PBE0 predicts that Fr2MoCuI6 [Fm-3m] (at 1.5 GPa) (remark: not the ground state; without LO-TO splitting) has a highest optical phonon frequency at Γ of 182 1/cm. DFT-r2SCAN predicts that B20 PtAl (+0.75% shear strain between [110] and [001]) (remark: without LO-TO splitting) has a highest optical phonon frequency at Γ of 342 1/cm.